Calculated properties

Formula; Space group; System; Method; Remark; Theoretical band gap [eV]; measured
Mg2AuRh; Fm-3m; -; r²SCAN; -; 0.00; -
AlIn2Se2P2; C2/m; -; SCAN; -; 0.00; -
FrAg3S2; P-3m1; -; LDA (VWN); -; 1.94; -
LiAlPb2O6; R3; -; AM05; -; 0.82; -
sinoite (Si2N2O); -; biaxially strained by -4.5% in the (010) plane; mBJ; -; 7.57; -
2H-SnS2; -; external pressure of 3 GPa; HSE06+D3(BJ); -; 2.03; SnS2 (berndtite, P-3m1) at ambient pressure: band gap 2.1 eV
Mg5Y; Cmmm; sheared by +2.4% between the [001] and [100] axes; PBEsol; -; 0.00; -
W10CuAg; Immm; -; LDA; -; 0.00; -
Sc2SiGeO7; Cm; biaxially strained by -2.25% in the (001) plane; HSE06; -; 6.58; -
MgSnBr6; R-3; -; GW (G0W0 from r2SCAN); -; 3.01; -
Bi2In2S; R-3m; -; HSE06; -; 0.00; -
BBr3; P63/m; at 2 GPa; HSE06+D3; -; 4.71; -
BaCu4As2; Cmmm; at the lattice parameters of BaCu4P2; HSE06; -; 0.00; -
MnZnCl2; C2/m; at the lattice parameters of MnHgCl2; r²SCAN; -; 0.83; -
Pb3SeTe2; P-3m1; -; HISS; -; 1.11; -
TaMnIrAl; F-43m; +1.5% uniaxial strain along [111], other dimensions held; r2SCAN50; -; 3.50; -
Fe4Al3; I4/mmm; +4.5% uniaxial strain along [001]; HSE06; -; 0.00; -
ScZnAlO4; Imma; -; GW (G0W0 from PBE); -; 5.27; -
CdI2-type SiS2; P-3m1; -; HSE12s; -; 2.23; -
Hg3Zn3Se5Te; P3m1; -; B3PW91; -; 0.87; -
Cu2Au2SnPbO4; C2; -; PBEsol+D3(BJ)+U; doubtful: the gap is so narrow that the bands may be crossed or inverted; 0.12; -
BaSrAg2PAs; Imm2; -; r²SCAN; -; 0.38; -
CsAlC2S5O; P1; -; PBEsol; -; 0.95; -
MgZr3; Pmm2; -; rev-vdW-DF2; -; 0.00; -
InGaZnO4; R3m; -; r2SCAN+D4; -; 1.80; InGaZnO4 (phase not stated): band gap 3.4 eV
Cd3Hg3Se2Te3S; Cm; -; MS1; -; 0.00; -
SrPbNb2O8; C2/m; -; HSE06; -; 4.22; -
ThSi2-type YSi2; -; +3% [100] uniaxial strain; HSE06; -; 0.00; unstrained YSi2 (phase not stated): band gap 0 eV (metallic, no gap)
Au2As; Fm-3m; -; HSE12; -; 0.00; -
beta-Al2TiO5; -; +1% [001] uniaxial strain; vdW-DF3-opt2; -; 3.05; -
Ca2OTe; P4/nmm; -; GLLB-SC; -; 3.89; -
YLu3Zr2P6; Amm2; -; AM05; -; 0.00; -